Task: estimate the HISS result for oxygen vacancy (V_O) in the vicinity of the SiO2/Si(001) interface (5.9 Å into the amorphous SiO2 from interface 1, total charge 0, reaction: Si-Si + a free H atom → Si• + H-Si, or a bridge of H) (remark: one path at one site in one model; an end point may not be fully relaxed; may include a change elsewhere in the stack; not checked against measurements).
Answer: relative energy of the final state, neutral site plus free H atom as reference -0.78 eV